the strontium palladium phosphide SrPdP in P6_3/mmc, no. 194 was studied in r²SCAN, where its plasma energy (a) equals 5.9 eV and its plasma energy (c) equals 0.89 eV. Within PBEsol+SOC, the Ti-Ir-Ga compound Ti3Ir2Ga3 in P-62m, no. 189 is found to have a plasma energy (a) of 1.7 eV and a plasma energy (c) of 2.8 eV. famatinite-type Cu3SbSe4 was studied in PBEsol+SOC, where its plasma energy equals 2.2 eV, its root mean square Fermi speed equals 0.37 ×10⁶ m/s, its coupling weighted logarithmic mean phonon energy equals 10 meV, its coupling weighted root mean square phonon energy equals 14 meV, its lambda times mean square phonon energy equals 51 meV² and its phonon energy below which half of lambda lies equals 8.7 meV. the lanthanum rhodium silicide LaRh6Si4 in P-6m2, no. 187 was studied in r²SCAN, where its plasma energy equals 3.4 eV, its root mean square Fermi speed equals 0.46 ×10⁶ m/s, its states of both spins at Fermi level equals 0.31 per eV per atom, its electron phonon coupling lambda equals 0.22, its transport electron phonon coupling equals 0.23 and its phonon energy below which half of the transport coupling lies equals 21 meV. the La-Ni-Ga compound La2NiGa10 in I4/mmm, no. 139 was studied in r²SCAN, where its plasma energy equals 3.4 eV, its root mean square Fermi speed equals 0.63 ×10⁶ m/s, its coupling weighted logarithmic mean phonon energy equals 12 meV, its coupling weighted root mean square phonon energy equals 16 meV, its lambda times mean square phonon energy equals 68 meV² and its phonon energy below which half of lambda lies equals 12 meV. Within PBEsol+SOC, Ca2Pt3CuSi4 in P-4m2 is found to have a plasma energy (a) of 5.3 eV and a plasma energy (c) of 2.5 eV. LuAu4 in I4/m was studied in r²SCAN, where its plasma energy equals 5.3 eV, its root mean square Fermi speed equals 0.86 ×10⁶ m/s, its coupling weighted logarithmic mean phonon energy equals 8.6 meV, its coupling weighted root mean square phonon energy equals 10 meV, its lambda times mean square phonon energy equals 26 meV² and its phonon energy below which half of lambda lies equals 8.5 meV. the Zr-Ru-Al compound ZrRu4Al3 in P4/mmm, no. 123 was studied in r²SCAN, where its plasma energy equals 5.1 eV, its root mean square Fermi speed equals 0.43 ×10⁶ m/s, its coupling weighted logarithmic mean phonon energy equals 20 meV, its coupling weighted root mean square phonon energy equals 23 meV, its lambda times mean square phonon energy equals 170 meV² and its phonon energy below which half of lambda lies equals 19 meV. Within r²SCAN, NbRh3 in Pm-3m is found to have a plasma energy of 5.8 eV, a root mean square Fermi speed of 0.61 ×10⁶ m/s, a states of both spins at Fermi level of 0.50 per eV per atom, an electron phonon coupling lambda of 0.26, a transport electron phonon coupling of 0.25 and a phonon energy below which half of the transport coupling lies of 21 meV. the palladium phosphide PdP3 in Im-3, no. 204 was studied in r²SCAN, where its plasma energy equals 2.5 eV, its root mean square Fermi speed equals 0.28 ×10⁶ m/s, its states of both spins at Fermi level equals 0.54 per eV per atom, its electron phonon coupling lambda equals 0.65, its transport electron phonon coupling equals 0.65 and its phonon energy below which half of the transport coupling lies equals 32 meV. Within r²SCAN, SmB2C2 in P4/mbm, no. 127 is found to have a plasma energy of 5.2 eV, a root mean square Fermi speed of 0.78 ×10⁶ m/s, a coupling weighted logarithmic mean phonon energy of 36 meV, a coupling weighted root mean square phonon energy of 55 meV, a lambda times mean square phonon energy of 1400 meV² and a phonon energy below which half of lambda lies of 35 meV. Within PBEsol+SOC, Zr6GaBi2 in P-62m is found to have a plasma energy of 2.0 eV, a root mean square Fermi speed of 0.32 ×10⁶ m/s, a states of both spins at Fermi level of 0.33 per eV per atom, an electron phonon coupling lambda of 0.16, a transport electron phonon coupling of 0.17 and a phonon energy below which half of the transport coupling lies of 18 meV.